| formula | case | theory | remark | result |
|---|---|---|---|---|
| α-cristobalite SiO$_2$(101) slab with single (Q3) silanols at a coverage of 4.9 nm⁻² | C atom (in C6H18N3O3Zr; bonded to 3 H and N; one of 5 alike) of the adsorbed product of the step O-Zr(NMe2)3* + O3 → O-Zr(NMe2)2(NMeCH2-OOOH)* (earlier: Zr(NMe2)4 binds at O-H and loses NMe2 as HNMe2), θ = 0.61 nm⁻² | r2SCAN+rVV10 | the product may have lower forms | smallest bonded C–H distance 1.09 Å; largest bonded C–H distance 1.10 Å; bond length d(C-N) 1.47 Å; vertical offset Δz from the highest non-H atom of the pre-adsorption surface 2.9 Å |
| unsupported 8-cation-layer (011) slab cleaved from ferroelectric o-HfO$_2$ (Pca21) | P along c, 1 F⁻ adsorbed on the P+ surface and 1 F substituting for O on the P− surface per 37 Å² | PBEsol on r2SCAN+rVV10 geometries | not checked against measurements; the bare film is only metastable | surface charge-pair formation energy E$_f$ with respect to the clean film (per pair, HF in, H$_2$O out, favorable if negative) -3.706 eV |